Simulation summary

Within HSE06 hybrid DFT, Cd$_{2}$Ag$_{4}$Si$_{2}$Se$_{7}$S (Pm) is found to have a calculated energy gap of 1.49 eV.

Within HSE06 hybrid DFT, NbTl$_{2}$IO$_{6}$ (R3m) is found to have a calculated energy gap of 3.80 eV.

hexagonal WSi2 (P6222) (+1.6% uniaxial strain along [11-20], other dimensions held) was studied in r2SCAN meta-GGA (remark: doubtful: the gap is so narrow that the bands may be crossed or inverted), where its calculated minimum direct band gap equals 0.750 eV.

CoO (P4$_{2}$/mmc) was studied in r2SCAN meta-GGA (remark: doubtful: it relaxed to a cell whose proportions differ from the given one's by over 8%), where its net magnetic moment μ equals 0.50 μB per atom.